Calculated properties

compound & case & method & remark & result \\
\hline
bcc Mo(110) / Zr-terminated P6/mmm Zr4Al3(10-10) junction & listed bottom to top, 12:3 surface-cell match, strain ≤ 2.9%, close-packed rows parallel & DFT (PBEsol) & the same calculation in r2SCAN missed its lab check; an idealized interface & work of adhesion between bottom Mo and top Zr$_{4}$Al$_{3}$ 3.98 J m-2 \\
bcc Mo(110) / Ti-terminated Mn5Si3-type Ti5Si3(10-10) junction & lower crystal first, 11:2 ratio of surface cells, max. strain 1.1%, 8° between close-packed directions of adjacent crystals & r2SCAN meta-GGA & this method missed its lab check; an idealized interface & work of adhesion between bottom Mo and top Ti$_{5}$Si$_{3}$ 4.10 J m-2 \\
coincidence interface of Cu(111) with W(110) & 10:8 lattice match, 5.3° rotation, strains of -0.3% and -2.3% in W & RPBE & the same calculation in r2SCAN missed its lab check; an idealized interface & thermodynamic work of adhesion 3.05 J m-2 \\
the fcc Ir(111) / 4 atomic planes of rock-salt TaN(001) / fcc Ir(111) junction & listed from the bottom up, matched at 15:10:15 surface cells, strained by up to 1.5%, each crystal's close-packed rows turned from the last one's by 4° then 4°, the two leads twinned & RPBE & the same calculation in r2SCAN missed its lab check; an idealized interface & adhesion energy between the TaN and the upper Ir 3.28 J m-2 \\
the fcc Ir(111) / 11 atomic planes of N-terminated rock-salt TiN(111) / fcc Ir(111) junction & listed from the bottom up, matched at 16:13:16 surface cells, strained by up to 0.5%, each crystal's close-packed rows turned from the last one's by 14° then 14°, the two leads aligned & DFT (PBEsol) & the same calculation in r2SCAN missed its lab check; an idealized interface; a lower structure may exist & adhesion energy between the TiN and the upper Ir 2.21 J m-2 \\
hcp Os(0001)–bcc Mo(110) contact & lower crystal first, 15:14 ratio of surface cells, max. strain 0.7%, 11° between close-packed directions of adjacent crystals & r2SCAN meta-GGA & this method missed its lab check; an idealized interface & work of adhesion between bottom Os and top Mo 5.21 J m-2 \\
Mo(110) under a methylated silica monolayer that faces it with 2 methyl groups and 2 hydroxyl groups per Si8O12 cell & model low-k film & r2SCAN+rVV10 & not checked against measurements; an idealized interface & thermodynamic work of adhesion 0.292 J m-2 \\
interphase boundary between the (110) faces of bcc molybdenum and CsCl-structure RuSi & lower crystal first, 11:6 ratio of surface cells, max. strain 1.8%, 9° between close-packed directions of adjacent crystals & r2SCAN meta-GGA & this method missed its lab check; an idealized interface & work of adhesion between bottom Mo and top RuSi 3.88 J m-2 \\
coincidence interface of Al3Sc(111) with N-terminated TiN(111) & coincidence-site match of 1:4 surface cells, θ = 0°, TiN strain -3.4%, -3.4% & r2SCAN+rVV10 & the same calculation in r2SCAN missed its lab check; an idealized interface; the partner is strained, as a thick film wouldn't be; the parted face is only metastable & thermodynamic work of adhesion 5.27 J m-2 \\
N-terminated rock-salt TiN(111) / bcc W(110) junction & listed bottom to top, 9:10 surface-cell match, strain ≤ 0.9%, close-packed rows parallel & DFT (PBEsol) & the same calculation in r2SCAN missed its lab check; an idealized interface & W$_{adh}$ for TiN (bottom)/W (top) 5.46 J m-2 \\
Pd3Si-terminated Fe2P-type Pd2Si(0001) / 7 atomic planes of N-terminated rock-salt TiN(111) / Pd3Si-terminated Fe2P-type Pd2Si(0001) junction & stack listed bottom to top, 3:13:3 surface unit cells, maximum strain 2.6%, twist between close-packed rows of successive crystals 7° then 7°, leads twinned & RPBE & the same calculation in r2SCAN missed its lab check; an idealized interface & W$_{adh}$ of the upper Pd$_{2}$Si on TiN 0.73 J m-2 \\
coincidence interface of B20 CoSi(001) with two sheets of graphene & 4 surface cells on 15 of graphene, rotated 15°, with graphene strained by 0.8% and -3% & rev-vdW-DF2 & the same calculation in r2SCAN missed its lab check; an idealized interface; the interface was relaxed in a higher electronic state; its electronic or magnetic state is unsure & thermodynamic work of adhesion 0.42 J m-2 \\
the coincidence interface of Ru(0001) with N-terminated wurtzite AlN(000-1) & matched at 4:3 surface cells, rotated by 30°, AlN strained by 0.5% and 0.5% & DFT (PBEsol) & the same calculation in r2SCAN missed its lab check; an idealized interface & thermodynamic work of adhesion 3.98 J m-2 \\
fcc Cu(111) / 7 atomic planes of N-terminated rock-salt TiN(111) / hcp Ru(0001) junction & bottom-to-top order, 13:9:12 commensurate interface supercell (surface cells per layer), max. strain 2.5%, layer-to-layer twist of close-packed rows 14°, then 30° & DFT (PBEsol) & the same calculation in r2SCAN missed its lab check; an idealized interface & work of adhesion W$_{ad}$ between the bottom Cu layer and the TiN 2.18 J m-2; adhesion energy between the TiN and the upper Ru 3.34 J m-2 \\
fcc Cu(111) / 4 atomic planes of CsCl-type RuAl(110) / fcc Cu(111) junction & bottom → top, 18:8:18 in-plane cells, strain ε$_{max}$ = 1.6%, 0° between close-packed rows, aligned leads & r2SCAN meta-GGA & this method missed its lab check; an idealized interface; it has moments that may be an artifact & adhesion energy between the RuAl and the upper Cu 3.15 J m-2 \\
CsCl-type RuAl(110) / Si-terminated fluorite CoSi2(111) junction & listed from the bottom up, strained by up to 2.1%, each crystal's close-packed rows turned from the last one's by 9° & r2SCAN meta-GGA & this method missed its lab check; an idealized interface; it has moments that may be an artifact & work of adhesion W$_{ad}$ of the RuAl (lower)/CoSi$_{2}$ (upper) interface 3.32 J m-2 \\
the bcc Ta(110) / bcc Mo(110) junction & listed from the bottom up, strained by up to 2.4%, close-packed rows parallel & DFT (PBEsol) & the same calculation in r2SCAN missed its lab check; an idealized interface & work of adhesion between bottom Ta and top Mo 6.17 J m-2 \\
Rh(111) under a methylated silica monolayer that faces it with 2 methyl groups and 2 hydroxyl groups per Si8O12 cell & model low-k film & r2SCAN meta-GGA & not checked against measurements; an idealized interface; one of the cells came out magnetic & thermodynamic work of adhesion 0.096 J m-2 \\
the hcp Ru(0001) / Al3-terminated C15 Al2La(111) junction & listed from the bottom up, matched at 13:3 surface cells, strained by up to 1.1%, each crystal's close-packed rows turned from the last one's by 16° & r2SCAN meta-GGA & this method missed its lab check; an idealized interface & work of adhesion between bottom Ru and top Al$_{2}$La 3.70 J m-2 \\
coincidence interface of C54 TiSi2(001) with Ru(0001) & matched at 1:3 surface cells, rotated by 29.9°, Ru strained by 2% and 1.4%, with a the shortest axis and c the longest & r2SCAN+rVV10 & the same calculation in r2SCAN missed its lab check; an idealized interface & thermodynamic work of adhesion 5.53 J m-2 \\
the bcc Mo(110) / FeB-type HfSi(010) junction & listed from the bottom up, matched at 10:2 surface cells, strained by up to 2.8%, each crystal's close-packed rows turned from the last one's by 4° & DFT (PBEsol) & the same calculation in r2SCAN missed its lab check; an idealized interface; a lower structure may exist & work of adhesion between bottom Mo and top HfSi 3.86 J m-2 \\
Al-terminated θ-CuAl2(110) / 7 atomic planes of N-terminated rock-salt TiN(111) / Al-terminated θ-CuAl2(110) junction & bottom-to-top order, 7:19:7 commensurate interface supercell (surface cells per layer), max. strain 1.8%, layer-to-layer twist of close-packed rows 10°, then 10° & DFT (PBEsol) & the same calculation in r2SCAN missed its lab check; an idealized interface; a layer is distorted or partly rebuilt; a lower structure may exist & W$_{adh}$ of the upper CuAl$_{2}$ on TiN 2.99 J m-2 \\
the fcc Cu(111) / B32 LiAl(110) junction & listed from the bottom up, matched at 10:2 surface cells, strained by up to 1.2%, each crystal's close-packed rows turned from the last one's by 6° & r2SCAN meta-GGA & this method missed its lab check; an idealized interface & work of adhesion between bottom Cu and top LiAl 2.31 J m-2 \\
the bcc Mo(110) / D022 Al3Ti(112) junction & listed from the bottom up, matched at 12:3 surface cells, strained by up to 0.8%, close-packed rows parallel & r2SCAN meta-GGA & this method missed its lab check; an idealized interface; it has moments that may be an artifact & work of adhesion between bottom Mo and top Al$_{3}$Ti 4.19 J m-2 \\
hcp Ru(0001) / C49 HfSi2(001) junction & lower crystal first, 17:4 ratio of surface cells, max. strain 1.8%, 11° between close-packed directions of adjacent crystals & DFT (PBEsol) & the same calculation in r2SCAN missed its lab check; an idealized interface & work of adhesion between bottom Ru and top HfSi$_{2}$ 3.92 J m-2 \\
bcc Mo(110) / 6 atomic planes of O-terminated monoclinic MoO2(010) / bcc Mo(110) junction & bottom-to-top order, 12:3:12 commensurate interface supercell (surface cells per layer), max. strain 2.8%, layer-to-layer twist of close-packed rows 12°, then 12° & DFT (PBEsol) & the same calculation in r2SCAN missed its lab check; an idealized interface; a layer is distorted or partly rebuilt; a lower structure may exist & adhesion energy between the MoO$_{2}$ and the upper Mo 3.35 J m-2 \\
the coincidence interface of tetragonal WSi2(110) with Ti-terminated TiN(111) & matched at 4:9 surface cells, rotated by 0.2°, TiN strained by 1.2% and 0.4% & r2SCAN+rVV10 & the same calculation in r2SCAN missed its lab check; an idealized interface; its electronic or magnetic state is unsure & thermodynamic work of adhesion 5.02 J m-2 \\
hcp Ru(0001) / Si-terminated fluorite CoSi2(111) junction & lower crystal first, 13:7 ratio of surface cells, max. strain 1%, 5° between close-packed directions of adjacent crystals & r2SCAN meta-GGA & this method missed its lab check; an idealized interface & work of adhesion between bottom Ru and top CoSi$_{2}$ 3.91 J m-2 \\
Ru(0001) / 7-atomic-plane TiN(111) (rock salt, N termination) / Ru(0001), with hcp Ru & bottom-to-top order, 9:7:9 commensurate interface supercell (surface cells per layer), max. strain 1.6%, layer-to-layer twist of close-packed rows 19°, then 19° & RPBE & the same calculation in r2SCAN missed its lab check; an idealized interface & adhesion energy between the TiN and the upper Ru 1.83 J m-2 \\
Mo-terminated A15 Mo3Al(001) / 4 atomic planes of hcp Ru(0001) / Mo-terminated A15 Mo3Al(001) junction & bottom-to-top order, 4:15:4 commensurate interface supercell (surface cells per layer), max. strain 2.3%, layer-to-layer twist of close-packed rows 14°, then 14° & RPBE & the same calculation in r2SCAN missed its lab check; an idealized interface; a layer is distorted or partly rebuilt; a lower structure may exist & work of adhesion W$_{ad}$ between the Ru layer and the top Mo$_{3}$Al layer 4.12 J m-2 \\
the fcc Cu(111) / R-3m CaSi2(11-20) junction & listed from the bottom up, matched at 12:1 surface cells, strained by up to 1.4%, each crystal's close-packed rows turned from the last one's by 1° & RPBE & the same calculation in r2SCAN missed its lab check; an idealized interface & work of adhesion between bottom Cu and top CaSi$_{2}$ 1.35 J m-2 \\
the fcc Rh(111) / 1 atomic plane of bcc W(110) / fcc Rh(111) junction & listed from the bottom up, matched at 6:5:6 surface cells, strained by up to 2.6%, each crystal's close-packed rows turned from the last one's by 19° then 19°, the two leads twinned & RPBE & the same calculation in r2SCAN missed its lab check; an idealized interface; a layer is distorted or partly rebuilt & adhesion energy per unit area between the W and the upper Rh 5.23 J m-2 \\